Calculated properties

Crystal; Space group; Case; Method; Remark; Result; lab value
Al3 Au4(110) surface; #139; 9.8 Å film; GGA-PBEsol; -; density of states within about 0.2 eV of the Fermi level 0.320 states/eV per atom; -
MoSi2-type Ti2Pd; #139; zirconium dopant on a titanium site (ZrTi), 1 in 18; HSE; -; density of states within about 0.4 eV of the Fermi level 0.512 states/eV per atom; -
ordered Mg0.25Cd0.25Zn0.5O; #82; -; optB86b-vdW; -; "calculated widest gap near the Fermi level 0.921 eV; calculated gap between filled and empty levels 0.921 eV"; -
Ni1 Pt7; #225; silver dopant on a nickel site (AgNi), 1 in 4; r²SCAN; -; "density of states within about 0.4 eV of the Fermi level 1.203 states/eV per atom; spin polarisation near the Fermi level -21.86 %; net spin moment of the cell 8.115 μB; largest spin moment on one atom 1.148 μB"; -
HgF2; Fm-3m; (110) surface, 3.9 Å film; r²SCAN; -; ionization potential 7.88 eV; -
BaSrZn2SiSn; P3m1; (11-20) surface, 8.9 Å film; r²SCAN; -; ionization potential 3.41 eV; -
SiTe; Cmc21; -; optPBE-vdW; -; volume 30.0 Å³ per atom; -
Au1 Ni1 Pd2(11-20) surface; #166; 8.3 Å film; HSE12s; -; calculated band gap 0.00 eV; -
Co5 Ir2 Ni3; #8; -; r²SCAN; -; "density of states within about 0.4 eV of the Fermi level 0.936 states/eV per atom; spin polarisation near the Fermi level -48.35 %; largest spin moment on one atom 2.007 μB"; -
Mn1 Pt9 Sn2; #123; -; PBEsol+DMFT; -; "largest lasting moment of a d shell in the paramagnet 4.084 μB; largest instantaneous moment of a d shell 4.166 μB"; -
S5 Te1 Ti3; #156; antimony dopant on a tellurium site (SbTe), 1 in 4; rVV10; -; substitution energy 0.72 eV; -
Mn1 Se1; #25; gallium dopant on a manganese site (GaMn) (7-fold site), 1 in 12; r²SCAN; -; "lattice constant a 3.757 Å; lattice constant b 11.46 Å; lattice constant c 6.444 Å; mean distance from the doped site to its 7 nearest neighbours 2.777 Å; change in volume per atom -2.925 %"; -
Ni2AuIn4; -; (10-11) film, about 7 Å thick (on the ordered crystal's own axes); SOGGA; -; density of states within about 0.2 eV of the Fermi level 0.588 states/eV per atom; -
In1 Ti3; #225; neutral nitrogen interstitial (N_i), 32-atom cell, Ti-rich; MACE-MPA-0 (machine-learned potential); -; defect formation energy -3.02 eV; -
Bi2 O6 Sr1; #162; -; GW (G0W0@r2SCAN); -; "calculated widest gap near the Fermi level 3.120 eV; calculated gap between filled and empty levels 3.120 eV"; optical gap = 2.0 eV (diffuse reflectance)
Ag12Zn3Sn; P4/mmm; neutral Zn-on-Ag antisite (site 5 of 5), 32-atom cell, from the pure elements; DFT-LDA; doubtful: it includes the strain energy of another functional's geometry; defect formation energy 0.09 eV; -
FeCo4Pt; -; (10-10) film, about 10 Å thick; GGA-PBEsol; -; work function 4.38 eV; -
K1 Na1 O2 Zn1(010) surface; #15; 9.6 Å film; PBEsol+U; doubtful: it includes the strain energy of another functional's geometry; surface energy 0.69 J/m²; -
Mg6Sn5Bi; C2/m; Zn substituting for Sn (site 3 of 3), 1 in 10; BEEF-vdW; -; density of states within about 0.4 eV of the Fermi level 0.401 states/eV per atom; -
Au2 Sn2 Zn3; #194; -; vdW-DF-C09; -; density of states within about 0.4 eV of the Fermi level 0.320 states/eV per atom; -
Pb6 S1 Se3 Te2; #25; -; HSE; -; "calculated widest gap near the Fermi level 0.767 eV; calculated gap between filled and empty levels 0.767 eV"; -
BaSr; -; (10-10) film, about 11 Å thick; PBEsol+SOC; -; work function 2.48 eV; -
Cu3 Pt1; #166; -; GGA-PBEsol; -; density of states within about 0.2 eV of the Fermi level 0.356 states/eV per atom; -
W5CrN6; P3m1; neutral W vacancy (site 5 of 5), 48-atom cell; HSE; -; largest spin moment on one atom 2.086 μB; -